Calculated properties

Q: What does r2SCAN+D3(BJ) give for a two-dimensional crystal of monoclinic S2 Se1 Zr1 (Pm) (2-layer)?
A: The energy of cleavage is 0.3 J m⁻².

Task: estimate the SevenNet-0+D3(BJ) (machine-learned potential) result for a two-dimensional crystal of rhombohedral S1 Sb2 Te2 (R3m) (number of layers: 1).
Answer: energy of cleavage 0.4 J m⁻²

Q: What does PBE+D3(BJ) give for a two-dimensional crystal of rhombohedral Bi1 Sb1 Se1 Te2 (R3m) (number of layers: 1)?
A: The energy of cleavage is 0.5 J m⁻².

Q: What does r2SCAN+D3(BJ) give for a two-dimensional crystal of 1T-TiTe₂ (5-layer)?
A: The energy of cleavage is 0.5 J m⁻².

Q: What does PET-OMat-S+D3(BJ) (machine-learned potential) give for a sheet of Mo2SeS3 (Cm) (2 layers)?
A: The energy of cleavage is 0.5 J m⁻².

Task: estimate the LDA result for a two-dimensional crystal of skippenite (Bi₂Se₂Te) (R3̄m) (3-layer).
Answer: energy of cleavage 0.3 J m⁻²

Task: estimate the r2SCAN+rVV10 result for a two-dimensional crystal of rhombohedral Bi1 Sb1 Sn1 Te4 (R3̄m) (2-layer).
Answer: energy of cleavage 0.3 J m⁻²

Task: estimate the rev-vdW-DF2 result for a two-dimensional crystal of rhombohedral C (R3̄m) (2-layer).
Answer: energy of cleavage 0.4 J m⁻²

Q: What does PET-OMat-S+D3(BJ) (machine-learned potential) give for a sheet of Ga2SeS (R3m) (1 layer)?
A: The energy of cleavage is 0.3 J m⁻².

Q: What does PBE+D3(BJ) give for a two-dimensional crystal of rhombohedral Nb1 S1 Se1 (R3m) (2-layer)?
A: The energy of cleavage is 0.6 J m⁻².

Q: What does PET-OMat-S+D3(BJ) (machine-learned potential) give for a two-dimensional crystal of 2H-SnS₂ (P3̄m1) (3-layer)?
A: The energy of cleavage is 0.3 J m⁻².

Task: estimate the PET-OMAD-S+D3(BJ) (machine-learned potential) result for a two-dimensional crystal of monoclinic ordered WS₁.₅Se₀.₅ (Cm) (number of layers: 1).
Answer: energy of cleavage 0.9 J m⁻²

Task: estimate the r2SCAN+D3(BJ) result for a two-dimensional crystal of trigonal ordered In₀.₅Ga₀.₅S (P3̄m1) (number of layers: 1).
Answer: energy of cleavage 0.3 J m⁻²

Q: What does PBE+D3(BJ) give for a sheet of In2TeSe (Cm) (1 layer)?
A: The energy of cleavage is 0.3 J m⁻².

Q: What does vdW-DF-cx give for a two-dimensional crystal of trigonal Pt3 Se4 Te2 (P3m1) (2-layer)?
A: The energy of cleavage is 0.6 J m⁻².

Task: estimate the MACE-MPA-0+D3(BJ) (machine-learned potential) result for a two-dimensional crystal of orthorhombic ordered W₀.₅Mo₀.₅S₂ (Pmmn) (2-layer).
Answer: energy of cleavage 0.5 J m⁻²